Calculated properties

Task: estimate the RPBE ΔSCF on r2SCAN+rVV10 geometries result for a surface W atom (bonded to 10 W, and to I of the adsorbate; level with the adsorbate-free surface's top heavy atom; one of 4 alike) beside reacted SiH2I2 (split into SiH2 (on W) and 2 × I (on W)) on pristine tungsten (110) substrate (adsorbed at an areal density of 0.88/nm²) (remark: its lab check passed, but had no case like this; other products may be lower).
Answer: Fermi-referenced W 4f7/2 XPS binding energy calibrated to a single measured peak 31.19 eV and W 4f7/2 binding energy shift relative to the substrate peak -0.20 eV